PdPtCu$_{2}$O$_{4}$ (palladium platinum copper oxide) (No. 10), uniaxial [001] strain of -3% by DFT-r2SCAN => density of states N(E) averaged over approximately E$_{F}$ ± 0.2 eV 0.623 states/eV per atom, σ (uniaxial, tension positive) -6.501 GPa
Au$_{3}$InSn$_{2}$ intermetallic (No. 191) by DFT-PBEsol => density of states N(E) averaged over approximately E$_{F}$ ± 0.2 eV 0.449 states/eV per atom
AgCu$_{3}$ intermetallic (No. 59), lattice fixed to that of AgAl$_{3}$ by DFT-PBEsol => density of states N(E) averaged over approximately E$_{F}$ ± 0.2 eV 0.360 states/eV per atom
InGaSe$_{3}$ (indium gallium selenide) (No. 194), lattice fixed to that of InGaS$_{3}$ by DFT (LDA) => density of states N(E) averaged over approximately E$_{F}$ ± 0.2 eV 0.047 states/eV per atom
In2GaP2As (Immm), at 10 GPa by WC => density of states N(E) averaged over approximately E$_{F}$ ± 0.2 eV 0.480 states/eV per atom
NiIn$_{4}$Ag intermetallic (No. 123), +1.5% (001) biaxial strain by DFT-PBEsol => density of states N(E) averaged over approximately E$_{F}$ ± 0.2 eV 0.415 states/eV per atom, E$_{strain}$ 2.981 meV per atom, half-trace of the in-plane stress tensor (compression negative) 1.719 GPa
Ba$_{2}$PdNiSb$_{2}$ (barium palladium nickel antimonide) (No. 187) by DFT-PBEsol => density of states N(E) averaged over approximately E$_{F}$ ± 0.2 eV 0.893 states/eV per atom, spin polarization P close to the Fermi level -10.64 %, VRH shear modulus G 21.53 GPa, VRH Young's modulus 57.39 GPa, single-crystal elastic constant C11 100.9 GPa, single-crystal elastic constant C12 69.80 GPa
TiHfSe$_{3}$Te (No. 8) by rev-vdW-DF2 => density of states N(E) averaged over approximately E$_{F}$ ± 0.2 eV 0.267 states/eV per atom